Simulation summary

A (10-10)-oriented surface of Mg3RhCu2In3 [P-62m] (slab thickness = 6.6 Å) was studied in HISS, where its calculated band-gap energy equals 0.00 eV.

A (110)-oriented surface of TiV2Mo [F-43m] (slab thickness = 6.5 Å) was studied in PBEsol, where its average DOS within approximately ±0.2 eV of the Fermi level equals 1.521 states/eV per atom.